[LDA] PdPtTe2 (space group R3m), neutral Pt-on-Te antisite (next to 3 Pd), 28-atom cell, from the pure elements (remark: doubtful: it includes the strain energy of another functional's geometry): defect formation enthalpy ΔH_f = 2.5 eV
[SevenNet-l3i5+D3(BJ) (machine-learned potential)] B₂K₃Nb₃O₁₂ (space group #189), neutral boron vacancy defect, pure-element reservoirs, 40-atom supercell: defect formation enthalpy ΔH_f = 10.6 eV